First-principles data

silver lead oxide Ag₅Pb₂O₆ in P1̄, triclinic; DFT (r2SCAN); net magnetic moment: 0.00 μB/atom
cesium fluoborate (CsBF₄) in Pnma, orthorhombic; DFT (r2SCAN); density: 3.43 g/cm³; energy above competing phases: -233 meV/atom; cohesive energy: 4.95 eV/atom; vs observed: density = 3.305 g/cm³ (barite type)
barium gadolinium lutetium oxide Ba₃Gd₂Lu₂O₉ in R3, rhombohedral; DFT-PBE; net magnetic moment: 0.00 μB/atom
Cs2Cu3Zn3Se6 in R32; r2SCAN+rVV10; formation energy: -0.76 eV/atom